Simulation summary

- Mn6AlGe (space group C2/m): r²SCAN net magnetic moment μ 0.00 μ_B/atom
- Zn3Al2Te6 (space group P1, triclinic): r2SCAN+rVV10 mean atomic volume 29.6 Å3/atom
- Pd4H3 (space group R-3m, rhombohedral): r2SCAN+rVV10 net magnetic moment μ 0.00 μ_B/atom
- ZnTa2O6 (space group Pbcn), interstitial Na: the study of a defect (r2SCAN, against HSE06's band edges, with one trapped carrier's self-interaction removed) defect formation energy at mid-gap under the most favorable growth conditions 0.75 eV, interstitial formation energy at mid-gap (elemental reference) -1.19 eV
- InAlSe2 (space group I4/mcm, tetragonal): r2SCAN+rVV10 net magnetic moment μ 0.00 μ_B/atom
- tetragonal garnet calcium metagermanate, neutral V_O center: r²SCAN ΔM_tot per vacancy 0.00 μ_B
- Sr9Sn3O2 (space group P-3m1, trigonal): r²SCAN mean atomic volume 30.6 Å3/atom
- zinc-blende AlAs (space group F-43m): QSGW with the vertex E_g (QSGW with vertex corrections) 2.54 eV, lowest direct QP bandgap (QSGW incl. vertex correction) 3.21 eV; vs observed: band gap 2.15 eV (zinc blende, 300 K, indirect), smallest direct gap 2.95 eV (zincblende, 300 K)
- Hf6C5Cl (space group C2/m, monoclinic): r²SCAN net magnetic moment μ 0.00 μ_B/atom
- Zn5TeSe4 (11-20) surface (space group R3m, rhombohedral): r2SCAN+rVV10 IP 5.61 eV
- chalcopyrite cadmium silicon diarsenide (space group I-42d, tetragonal): rev-vdW-DF2 mass per unit volume 4.97 g/cm^3, E_compound − E_competing phases -30 meV/atom; vs observed: density 5.117 g/cm³ (chalcopyrite, X-ray)
- Hf2V3Co (12-32) surface (space group R-3m, rhombohedral), treated as non-magnetic: r²SCAN WF 3.82 eV
- Cu3BeS4 (1 1 0) surface (space group I-42m, tetragonal): RPBE RPBE molecular adsorption energy of H2O -0.70 eV
- Hf2Ir3Si4 (space group Cmce, orthorhombic): r²SCAN mass per unit volume 12.89 g/cm^3, E_compound − E_competing phases 57 meV/atom, cohesive energy per atom 6.78 eV atom⁻¹, N(E_F) 0.27 per eV per atom
- KGaTe2 (space group I-42d, tetragonal): HSE06 theoretical band-gap energy 2.20 eV
- SrCu2Ga (11-26) surface (space group R-3m, rhombohedral): r²SCAN WF 3.25 eV